Simulation summary

Task: estimate the DFT (PBEsol) result for the (0001) face of hexagonal Mg<sub>3</sub>Au in P6<sub>3</sub>/mmc (17.0-Å-thick slab).
Answer: calculated band gap 0.00 eV

Task: estimate the DFT (PBEsol) result for the (0001) face of hexagonal TaSi in P6<sub>3</sub>/mmc (19.7-Å-thick slab).
Answer: calculated band gap 0.00 eV

Task: estimate the hybrid DFT (HSE06) result for a (010) slab of SrCaH<sub>4</sub> (≈14-Å-thick layer with the outermost H substituted by Br, indices in the ordered crystal's lattice basis).
Answer: calculated band gap 4.23 eV

Q: What does DFT (r2SCAN) give for triclinic Pt<sub>5</sub>Au<sub>3</sub>Ag<sub>2</sub> in P1?
A: The calculated band gap is 0.00 eV.